dried amorphous SiO2, with strained, exposed Si and 1.4 free OH per nm², reaction SiCl4 → SiCl3* + Cl*, 1.45 nm² cell by ωB97M-V//r2SCAN+rVV10 (remark: not checked against measurements; one patch of a glass that a learned potential made; the slab has a lower form) -> ΔE, separated reactants → adsorbed products -3.32 eV
Rh [Fm-3m], Ag on Rh's site next to a vacancy of Rh, in the lowest form on its migration path by RPBE (remark: the same calculation in PBEsol missed its lab check) -> V_rel -1.1 Å^3
diamond cubic elemental silicon, Sb_{Si}-C_{Si} associate, charge -1, atom: Si with 3 Si at 2.32 to 2.34 Å and 1 Sb at 2.56 Å, 2.6 Å from the defect by r2SCAN ΔSCF (remark: such values missed their lab check; one k-point can split like atoms by about 0.3 eV; the frozen core may make Si's shifts 10 to 20% too large) -> Si 2p binding energy shift with respect to the pristine bulk -0.30 eV, initial-state Si 2p binding-energy shift with respect to the pristine crystal -0.19 eV, final-state term of the Si 2p CLS (referenced to the defect-free bulk) -0.11 eV
amorphous In-Ga-Zn oxide (In:Ga:Zn = 2:1:1), H atom (neighbours Ga at 1.71 Å (which has 3 O), In at 1.96 Å (5 O); nearest O at 2.74 and 2.80 Å) at an O vacancy holding one H (charge +1; as H on metal; the missing O was bonded to 3 In and 1 Ga; nearest metals In at 2.0 Å, Ga at 2.0 Å, In at 2.7 Å, In at 3.3 Å and Ga at 3.6 Å) by LAK on r2SCAN geometries (remark: such values missed their lab check, which had only other elements; a learned potential made the glass) -> ²H C_Q 0.053 MHz, quadrupole asymmetry parameter η 0.43
amorphous HfO2 with 6.7 OH per nm², reaction O-H* + HfI4 → O-HfI3* + HI at a full inhibitor layer of butylphosphonic acid (bound by BuPO3H2 + OH* → PC4H10O3* + H2O; 3.3 per nm²), less one molecule per cell,, 1.19 nm² cell, gas at 10 Pa by transition-state theory on rev-vdW-DF2//r2SCAN+rVV10 (remark: not checked against measurements; from a constrained structure, not a true saddle; one patch of a glass that a learned potential made; the products lie above the transition state; with estimated vibrations) -> log10 of the rate constant from the adsorbed state in s⁻¹ at 250 °C 3.8
gaseous AsN, name: arsenic mononitride by binary-encounter-Bethe (BEB) theory on Hartree-Fock orbitals with an ωB97M-V threshold (remark: not checked against measurements) -> total electron-impact ionization cross section at 100 eV 5.02 Å², total electron-impact ionization cross section at 200 eV 3.86 Å², total electron-impact ionization cross section at 500 eV 2.21 Å², total electron-impact ionization cross section at 1000 eV 1.33 Å²
Fe(CO) + H channel of gas-phase FeH(CO) dissociation by B2GP-PLYP-D3(BJ)//ωB97X-D3(BJ) (remark: not checked against measurements; spin-contaminated; a ground state's spin is unsure) -> 0 K bond dissociation energy 3.14 eV
short-circuited CoSi2/o-Hf0.5Zr0.5O2/CoSi2 heterostructure (polar Pca2_1 phase, Si-terminated electrodes, all layers (001)-oriented), film: 12 cation layers of ordered alloy, electrodes: fluorite-type CoSi2 strained to film, model: abrupt and single-domain, polarization reference: cubic fluorite by r2SCAN+rVV10 (remark: not checked against measurements) -> bulk value of the average out-of-plane cation–anion polar shift 0.29 Å
titanium monoaluminide [P4/mmm], slip by 1/2[1-10] on (111), biaxially stretched by 2% in the plane by DFT-r2SCAN -> slip vector magnitude 2.868 Å
substitutional nitrogen impurity (N_O) in an amorphous oxide of In and Zn in the atomic ratio 1:1, first shell of the O site before the defect is introduced: Zn at 1.95 Å, In at 2.05 and 2.11 Å by DD-PBE0 (remark: a learned potential made the glass; not checked against measurements, and a related check on crystals missed; a single hole may be bound too weakly; one site in one model) -> donor ionization energy (+/0) 0.25 eV, acceptor level (0/-) below E_c 0.82 eV, donor level (+/0) above E_v 2.51 eV, acceptor ionization energy (0/-) 1.94 eV
unsupported (001) nanosheet comprising 6 cationic layers of orthorhombic Pca21-Hf0.5Zr0.5O2, polar axis c, Hf and Zr in alternate planes, at -1.5% biaxial strain, bare, faces named by its polarization as cut by r2SCAN+rVV10 (remark: not checked against measurements; the film left that phase as it relaxed, and what it became depends on the search) -> effective coordination number in cation layer 1, counted from the positively polarized surface 4.9, effective coordination number in cation layer 2, counted from the positively polarized surface 6.3, effective coordination number in cation layer 3, counted from the positively polarized surface 6.5, effective coordination number in cation layer 4, counted from the positively polarized surface 6.5, effective coordination number in cation layer 5, counted from the positively polarized surface 6.3, effective coordination number in cation layer 6, counted from the positively polarized surface 4.9
gaseous GaMe2(vinyl), name: dimethyl(vinyl)gallium by ωB97M-V//ωB97X-D3(BJ) -> energy of the optimised cation relative to the vertically ionised molecule -0.93 eV